Computed values

Within r2SCAN+rVV10, one Cs atom on suspended single-layer 1H-MoTe2 with two vertically aligned Te vacancies, one per face (where the adatom comes to rest) (remark: this method missed its lab check) is found to have a distance from the sheet's mid-plane of 3.86 Å.

one Ca atom on free-standing pristine monolayer 1T-ZrS2 (where it lands) was studied in r2SCAN+rVV10 (remark: this method missed its lab check), where its distance from the sheet's mid-plane equals 3.01 Å.